Simulation summary

We ran PBEsol on HSE06 geometries on Si on Ga's site next to a vacancy of Ga in zinc-blende GaP in F-43m (charge +1, spin 3/2, about Cs symmetry, nucleus: P with 4 Ga at 2.36 to 2.37 Å, 3.79 Å from the atom with the most spin) (remark: the ground state is unsure; not a gapped ground state in this method; the isotropic part lacks core polarization; in a test radical the isotropic part was over 25% off the all-electron value) and found that its isotropic hfcc a(³¹P) is 10.9 MHz and its anisotropic part of the ³¹P hyperfine tensor, (A∥ − a_iso)/2 is 6.06 MHz.
When v_In-S_P in zinc-blende InP (charge 0, spin 1, about Cs symmetry, nucleus: P with 4 In at 2.56 Å, 4.05 Å from the atom with the most spin, mean of 2 alike) is calculated with r2SCAN on HSE06 geometries (remark: the ground state is unsure; the isotropic part lacks core polarization), the isotropic hfcc a(³¹P) is 17.9 MHz and the anisotropic part of the ³¹P hyperfine tensor, (A∥ − a_iso)/2 is 8.57 MHz.